{"compound": "Mg-La-Sn compound MgLaSn", "space_group": "P4/nmm, no. 129", "system": "neutral Mg_{Sn}, 24-atom cell, μi = μi(pure element)", "method": "SevenNet-0 (machine-learned potential)", "defect formation enthalpy ΔHf [eV]": 1.8}